Calculated properties

Q: What does DFT-PBEsol give for SnGe12Si3 (P3m1)?
A: The elastic constant C44 is 39.98 GPa, the Poisson's ratio (Hill) is 0.219, the HV (empirical estimate) is 7.243 GPa, the longitudinal sound velocity vl (polycrystalline) is 5.231 km s⁻¹, the polycrystalline transverse sound velocity is 3.137 km s⁻¹ and the Debye temperature from elastic constants is 364.0 K.

Q: What does DFT-PBEsol give for Fe2Al3Ga (C2, No. 5)?
A: The volume per atom is 12.5 Å³ per atom.

Task: estimate the DFT-r2SCAN result for Ti2W (C2/m, No. 12).
Answer: D(E) averaged from about 0.2 eV below to about 0.2 eV above EF 1.422 states/eV per atom

Q: What does DFT-r2SCAN give for K3MgCdBiO6 (C2, No. 5) (constrained to the K3MgCoBiO6 lattice) (remark: without LO-TO splitting)?
A: The highest-frequency Γ mode without LO–TO splitting is 557 1/cm.

Task: estimate the B3LYP result for GaAl2B2N5 (Cm) (+1.8% shear strain between [001] and [010]).
Answer: calculated smallest direct gap 4.973 eV

Task: estimate the DFT-PBEsol result for Ca2Pd2Sn (Immm, No. 71).
Answer: formation energy -0.78 eV per atom

Task: estimate the DFT-HSE06 result for TiNi3 (Fmmm, No. 69).
Answer: D(E) averaged from about 0.4 eV below to about 0.4 eV above EF 0.450 states/eV per atom

Task: estimate the rev-vdW-DF2 result for MgCd3S4 (P-43m) (remark: without LO-TO splitting).
Answer: highest-frequency Γ mode without LO–TO splitting 331 1/cm